Calculated properties

Formula & Case & Method & Breaking H–O bond length [angstrom] & Mayer bond index of the breaking H···O bond & Mo-H distance (forming bond) [angstrom] & MBO of the forming Mo–H bond & Mo-O distance (forming bond) [angstrom] & MBO of the forming Mo–O bond \\
\hline
transition state of the gas-phase reaction Mo(MeCp)(CO)(NO) + Si(OH)(CH3)(OSiH3)2 → MoH(OSi(CH3)(OSiH3)2)(MeCp)(CO)(NO) & singlet path; second reactant: a molecular model of a silanol beside a methyl; surface modeled: a low-k organosilicate & ωB97X-D3(BJ) & 1.37 & 0.27 & 1.75 & 0.46 & 2.15 & 0.46 \\